When a vacancy–hydrogen defect pair (Va_In–H_i) in zinc-blende indium phosphide [F-43m, cubic] (charge -1, spin 1/2, about Cs symmetry, nucleus: P with 4 In at 2.56 to 2.57 Å, 4.06 Å from the atom with the most spin, mean of 2 alike) is calculated with DD-PBE0 on HSE06 geometries (remark: the isotropic part lacks core polarization), the ³¹P isotropic hyperfine interaction a_iso is 28.1 MHz and the axial hyperfine parameter b of phosphorus-31 (with A∥ = a + 2b) is 17.2 MHz.